Calculated properties

According to r2SCAN, PdVO4 (I41md) has a root-mean-square displacement of Pd along one axis at 298 K of 0.050 Å, a root-mean-square displacement of V along one axis at 298 K of 0.082 Å and a root-mean-square displacement of O along one axis at 298 K of 0.072 Å.
According to r2SCAN+rVV10, MgZnSe2 (Pmn21) has a root-mean-square displacement of Mg along one axis at 298 K of 0.121 Å, a root-mean-square displacement of Zn along one axis at 298 K of 0.119 Å and a root-mean-square displacement of Se along one axis at 298 K of 0.108 Å.
At the r2SCAN+rVV10 level, CrMoSe4 (P-6m2) shows a root-mean-square displacement of Cr along one axis at 298 K of 0.087 Å, a root-mean-square displacement of Mo along one axis at 298 K of 0.073 Å and a root-mean-square displacement of Se along one axis at 298 K of 0.086 Å.
According to r2SCAN+rVV10, InMgCuTe$_{3}$ (No. 8) has a root-mean-square displacement of Cu along one axis at 298 K of 0.146 Å, a root-mean-square displacement of Mg along one axis at 298 K of 0.138 Å, a root-mean-square displacement of In along one axis at 298 K of 0.128 Å and a root-mean-square displacement of Te along one axis at 298 K of 0.121 Å.
According to r2SCAN+rVV10, IrAlBr$_{6}$ (No. 5) has a root-mean-square displacement of Al along one axis at 298 K of 0.107 Å, a root-mean-square displacement of Ir along one axis at 298 K of 0.092 Å and a root-mean-square displacement of Br along one axis at 298 K of 0.115 Å.
According to r2SCAN+rVV10, GeF2 (P212121) has a root-mean-square displacement of Ge along one axis at 298 K of 0.136 Å and a root-mean-square displacement of F along one axis at 298 K of 0.168 Å.
According to r2SCAN+rVV10, CrAgP$_{2}$Se$_{6}$ (No. 5) has a root-mean-square displacement of Ag along one axis at 298 K of 0.187 Å, a root-mean-square displacement of Cr along one axis at 298 K of 0.098 Å, a root-mean-square displacement of P along one axis at 298 K of 0.097 Å and a root-mean-square displacement of Se along one axis at 298 K of 0.110 Å.
At the r2SCAN+rVV10 level, Al$_{4}$ZnS$_{7}$ (No. 31) shows a root-mean-square displacement of Zn along one axis at 298 K of 0.134 Å, a root-mean-square displacement of Al along one axis at 298 K of 0.101 Å and a root-mean-square displacement of S along one axis at 298 K of 0.113 Å.
According to r2SCAN, Na$_{3}$YC$_{3}$O$_{9}$ (No. 40) has a root-mean-square displacement of Na along one axis at 298 K of 0.118 Å, a root-mean-square displacement of Y along one axis at 298 K of 0.076 Å, a root-mean-square displacement of C along one axis at 298 K of 0.092 Å and a root-mean-square displacement of O along one axis at 298 K of 0.114 Å.
At the r2SCAN level, AuSbO$_{4}$ (No. 9) shows a root-mean-square displacement of Au along one axis at 298 K of 0.058 Å, a root-mean-square displacement of Sb along one axis at 298 K of 0.056 Å and a root-mean-square displacement of O along one axis at 298 K of 0.086 Å.
At the r2SCAN+U level, yttrium chromate(V) (No. 98) shows a root-mean-square displacement of Y along one axis at 298 K of 0.070 Å, a root-mean-square displacement of Cr along one axis at 298 K of 0.067 Å and a root-mean-square displacement of O along one axis at 298 K of 0.096 Å.
According to r2SCAN, KVO$_{6}$S (No. 19) has a root-mean-square displacement of K along one axis at 298 K of 0.153 Å, a root-mean-square displacement of V along one axis at 298 K of 0.105 Å, a root-mean-square displacement of S along one axis at 298 K of 0.109 Å and a root-mean-square displacement of O along one axis at 298 K of 0.135 Å.
According to r2SCAN+U, IrCoLaO$_{6}$ (No. 149) has a root-mean-square displacement of La along one axis at 298 K of 0.086 Å, a root-mean-square displacement of Co along one axis at 298 K of 0.066 Å, a root-mean-square displacement of Ir along one axis at 298 K of 0.064 Å and a root-mean-square displacement of O along one axis at 298 K of 0.090 Å.
According to r2SCAN+rVV10, InSbSe (No. 8) has a root-mean-square displacement of In along one axis at 298 K of 0.125 Å, a root-mean-square displacement of Sb along one axis at 298 K of 0.116 Å and a root-mean-square displacement of Se along one axis at 298 K of 0.126 Å.
According to r2SCAN, AlGa$_{3}$N$_{4}$ (No. 8) has a root-mean-square displacement of Ga along one axis at 298 K of 0.057 Å, a root-mean-square displacement of Al along one axis at 298 K of 0.057 Å and a root-mean-square displacement of N along one axis at 298 K of 0.060 Å.
At the r2SCAN+rVV10 level, SnCdSbP (No. 24) shows a root-mean-square displacement of Cd along one axis at 298 K of 0.137 Å, a root-mean-square displacement of Sn along one axis at 298 K of 0.110 Å, a root-mean-square displacement of Sb along one axis at 298 K of 0.114 Å and a root-mean-square displacement of P along one axis at 298 K of 0.111 Å.
At the r2SCAN+rVV10 level, Ga$_{2}$MnTe$_{3}$S (No. 1) shows a root-mean-square displacement of Mn along one axis at 298 K of 0.126 Å, a root-mean-square displacement of Ga along one axis at 298 K of 0.115 Å, a root-mean-square displacement of Te along one axis at 298 K of 0.114 Å and a root-mean-square displacement of S along one axis at 298 K of 0.116 Å.
At the r2SCAN level, SrVTeO6 (P312) shows a root-mean-square displacement of Sr along one axis at 298 K of 0.092 Å, a root-mean-square displacement of V along one axis at 298 K of 0.077 Å, a root-mean-square displacement of Te along one axis at 298 K of 0.071 Å and a root-mean-square displacement of O along one axis at 298 K of 0.092 Å.
At the r2SCAN+rVV10 level, chalcopyrite LiInSe2 (I-42d) shows a root-mean-square displacement of Li along one axis at 298 K of 0.157 Å, a root-mean-square displacement of In along one axis at 298 K of 0.126 Å and a root-mean-square displacement of Se along one axis at 298 K of 0.126 Å.
At the r2SCAN+rVV10 level, zinc telluride (No. 186) shows a root-mean-square displacement of Zn along one axis at 298 K of 0.125 Å and a root-mean-square displacement of Te along one axis at 298 K of 0.108 Å.
According to r2SCAN, WZn$_{2}$SrN$_{4}$ (No. 121) has a root-mean-square displacement of Sr along one axis at 298 K of 0.092 Å, a root-mean-square displacement of Zn along one axis at 298 K of 0.086 Å, a root-mean-square displacement of W along one axis at 298 K of 0.062 Å and a root-mean-square displacement of N along one axis at 298 K of 0.086 Å.
At the r2SCAN+rVV10 level, InSbS (No. 8) shows a root-mean-square displacement of In along one axis at 298 K of 0.121 Å, a root-mean-square displacement of Sb along one axis at 298 K of 0.114 Å and a root-mean-square displacement of S along one axis at 298 K of 0.125 Å.
At the r2SCAN+rVV10 level, SnAg$_{2}$BaSe$_{2}$S$_{2}$ (No. 5) shows a root-mean-square displacement of Ag along one axis at 298 K of 0.169 Å, a root-mean-square displacement of Ba along one axis at 298 K of 0.121 Å, a root-mean-square displacement of Sn along one axis at 298 K of 0.108 Å, a root-mean-square displacement of Se along one axis at 298 K of 0.120 Å and a root-mean-square displacement of S along one axis at 298 K of 0.121 Å.
According to r2SCAN, AgYTe$_{2}$O$_{8}$ (No. 82) has a root-mean-square displacement of Ag along one axis at 298 K of 0.099 Å, a root-mean-square displacement of Y along one axis at 298 K of 0.080 Å, a root-mean-square displacement of Te along one axis at 298 K of 0.081 Å and a root-mean-square displacement of O along one axis at 298 K of 0.102 Å.
According to r2SCAN, ThWO$_{7}$Te (No. 14) has a root-mean-square displacement of Th along one axis at 298 K of 0.073 Å, a root-mean-square displacement of W along one axis at 298 K of 0.068 Å, a root-mean-square displacement of Te along one axis at 298 K of 0.077 Å and a root-mean-square displacement of O along one axis at 298 K of 0.098 Å.
According to r2SCAN, Al$_{2}$ZnSe$_{2}$S$_{2}$ (No. 5) has a root-mean-square displacement of Zn along one axis at 298 K of 0.109 Å, a root-mean-square displacement of Al along one axis at 298 K of 0.095 Å, a root-mean-square displacement of Se along one axis at 298 K of 0.096 Å and a root-mean-square displacement of S along one axis at 298 K of 0.097 Å.
At the r2SCAN+rVV10 level, In$_{3}$AsP$_{2}$ (No. 9) shows a root-mean-square displacement of In along one axis at 298 K of 0.104 Å, a root-mean-square displacement of As along one axis at 298 K of 0.098 Å and a root-mean-square displacement of P along one axis at 298 K of 0.096 Å.
According to r2SCAN, GaCd$_{2}$AgO$_{4}$ (No. 121) has a root-mean-square displacement of Ag along one axis at 298 K of 0.202 Å, a root-mean-square displacement of Cd along one axis at 298 K of 0.126 Å, a root-mean-square displacement of Ga along one axis at 298 K of 0.104 Å and a root-mean-square displacement of O along one axis at 298 K of 0.123 Å.
At the r2SCAN+U level, V$_{4}$CrCoO$_{12}$ (No. 1) shows a root-mean-square displacement of Co along one axis at 298 K of 0.091 Å, a root-mean-square displacement of Cr along one axis at 298 K of 0.077 Å, a root-mean-square displacement of V along one axis at 298 K of 0.089 Å and a root-mean-square displacement of O along one axis at 298 K of 0.116 Å.
At the r2SCAN+rVV10 level, BaAu2SnS4 (C2221) shows a root-mean-square displacement of Ba along one axis at 298 K of 0.130 Å, a root-mean-square displacement of Au along one axis at 298 K of 0.125 Å, a root-mean-square displacement of Sn along one axis at 298 K of 0.114 Å and a root-mean-square displacement of S along one axis at 298 K of 0.123 Å.
According to r2SCAN, Mg3ZnO4 (Cm) has a root-mean-square displacement of Mg along one axis at 298 K of 0.077 Å, a root-mean-square displacement of Zn along one axis at 298 K of 0.080 Å and a root-mean-square displacement of O along one axis at 298 K of 0.078 Å.
According to r2SCAN+rVV10, CdI2-type silicon disulfide has a root-mean-square displacement of Si along one axis at 298 K of 0.085 Å and a root-mean-square displacement of S along one axis at 298 K of 0.085 Å.